We ran r²SCAN+rVV10 on potassium germanium bromide (KGeBr₃) [Pna2₁, No. 33] and found that its mean Bader charge (K) is 0.86 e, its mean Bader charge (Ge) is 0.98 e and its mean Bader charge (Br) is -0.61 e. When La₃PdN [P2/m, No. 10] is calculated with r²SCAN+rVV10, the mean Bader basin volume (La) is 25.1 Å³, the mean Bader basin volume (Pd) is 33.2 Å³ and the mean Bader basin volume (N) is 15.3 Å³. When Ni2Zn3Sn2 [P63/mmc] is calculated with r²SCAN, the electrons per atom (filled shells, Ni 3d) is 9.0, the band centre from the Fermi level (filled shells, Ni 3d) is -2.03 eV, the electrons per atom (filled shells, Zn 3d) is 10, the band centre from the Fermi level (filled shells, Zn 3d) is -7.68 eV, the electrons per atom (filled shells, Sn 5s) is 1.6 and the band centre from the Fermi level (filled shells, Sn 5s) is -7.70 eV. When SnWF₆ [C2/c, No. 15] is calculated with HSE06, the calculated band gap is 2.07 eV. When Rb₃K₃MnBr₈ [R3̄m, No. 166] is calculated with r²SCAN+U+rVV10, the nearest neighbours (Mn–Br) is 2.75 Å, the nearest neighbours (K–Br) is 3.23 Å and the nearest neighbours (Rb–Br) is 3.36 Å. We ran r²SCAN on PtAu2Ga2Sn2 [C2/m] and found that its plasma frequency is 6.06 eV, its rms Fermi velocity is 8.85 ×10⁵ m/s, its resistivity times mean free path is 12.6 ×10⁻¹⁶ Ω m², its lowest plasma frequency is 4.69 eV, its highest plasma frequency is 6.77 eV and its resistivity times mean free path along best axis is 10.6 ×10⁻¹⁶ Ω m². When LaAu₂Al [Pnma, No. 62] is calculated with r²SCAN, the states at the Fermi level per eV per atom of its element (La 5d) is 0.96, the states at the Fermi level per eV per atom of its element (La 4f) is 0.10, the states at the Fermi level per eV per atom of its element (Au 5d) is 0.097 and the states at the Fermi level per eV per atom of its element (Al 3p) is 0.64. We ran r²SCAN on Mn₂Pd₈Sb [C2/m, No. 12] and found that its net magnetic moment is 0.00 μB/atom. When Zr₄VRu₅ [P4/mmm, No. 123] is calculated with r²SCAN, the electrons per atom (filled shells, Zr 4d) is 2.9, the band centre from the Fermi level (filled shells, Zr 4d) is -2.99 eV, the electrons per atom (filled shells, V 3d) is 3.7, the band centre from the Fermi level (filled shells, V 3d) is -2.38 eV, the electrons per atom (filled shells, Ru 4d) is 7.4 and the band centre from the Fermi level (filled shells, Ru 4d) is -2.86 eV. When KMnUS₃ [Cmcm, No. 63] is calculated with r²SCAN, the calculated whole band gap of the insulating spin is 2.46 eV. We ran HSE06 on KNiScF₆ [Imma, No. 74] and found that its sizes of the largest moments within atomic spheres (Ni) is 1.75 μB. We ran r²SCAN+rVV10 on Li₂Nb₄O₁₁ [C2/m, No. 12] and found that its hole mass (along b) is 2.5 m_e. We ran r²SCAN on Al₅C₃N [P6₃/mmc, No. 194] and found that its elastic constant (C11) is 350 GPa, its elastic constant (C12) is 130 GPa, its elastic constant (C13) is 80.5 GPa, its elastic constant (C33) is 345 GPa and its elastic constant (C44) is 131 GPa. We ran HSE06 on NaLiInF₅ [C2/c, No. 15] and found that its calculated band gap is 7.27 eV. We ran r²SCAN shifted to the HSE06 gap on Ba₂ScO₃Br [P4/nmm, No. 129] and found that its onset of direct absorption at 1 per μm is 5.67 eV, its calculated onset above band gap is 0.67 eV, its onset of direct absorption at 10 per μm is 6.32 eV, its direct absorption at 589 nm is 0.00 per μm and its efficiency of an ideal solar cell 0.5 μm thick by direct absorption is 0.0 %. When La₅Zn₄Sn [P4/mmm, No. 123] is calculated with r²SCAN, the resistivity times mean free path along worst axis is 33.4 ×10⁻¹⁶ Ω m² and the spin polarisation of current is 1 %. When YPdGa [P-6m2] is calculated with r²SCAN, the electrons per atom (filled shells, Ga 4p) is 2.4 and the band centre from the Fermi level (filled shells, Ga 4p) is -2.20 eV. When Zr₆CoPd [I4/mmm, No. 139] is calculated with r²SCAN + SOC, the orbital moments (spins along c, Co) is 0.055 μB, the orbital moments (spins along c, Pd) is -0.003 μB, the orbital moments (spins along a, Co) is 0.058 μB and the orbital moments (spins along a, Pd) is 0.008 μB. When Ga3Al [Imm2] is calculated with r²SCAN, the colour CIELAB (L*) is 98, the colour CIELAB (a*) is 0.00, the colour CIELAB (b*) is 0.00 and the colour CIELAB (C*) is 0.00. We ran r²SCAN+rVV10 on Ba₂ZrSe₄ [I4/mmm, No. 139] and found that its field gradient Vzz (Ba) is -4.48 ×10²¹ V/m², its field gradient's asymmetry (Ba) is 0.00, its quadrupole coupling size (Ba) is 25.6 MHz, its highest NQR line (Ba) is 12.8 MHz, its field gradient Vzz (Zr) is -0.65 ×10²¹ V/m² and its field gradient's asymmetry (Zr) is 0.00. We ran r²SCAN on Y2SeS [R3m] and found that its electrons per atom (filled shells, Y 4d) is 2.2, its electrons per atom (filled shells, Se 4p) is 4.7, its band centre from the Fermi level (filled shells, Se 4p) is -4.64 eV, its electrons per atom (filled shells, S 3p) is 4.5 and its band centre from the Fermi level (filled shells, S 3p) is -5.72 eV. When Sr2ScGaTe5 [Cmc21] is calculated with r²SCAN+rVV10 shifted to the HSE06 gap, the calculated onset above band gap is 0.04 eV, the onset of direct absorption at 10 per μm is 2.53 eV, the direct absorption at 589 nm is 6.9 per μm and the efficiency of an ideal solar cell 0.5 μm thick by direct absorption is 30.6 %. We ran r²SCAN on CrB-type ScGa and found that its calculated band gap is 0.00 eV. When Y₂NCl₃ [Pbcn, No. 60] is calculated with r²SCAN, the elastic constant (C11) is 112 GPa, the elastic constant (C12) is 44.4 GPa, the elastic constant (C13) is 38.5 GPa, the elastic constant (C22) is 106 GPa, the elastic constant (C23) is 24.7 GPa and the elastic constant (C33) is 152 GPa.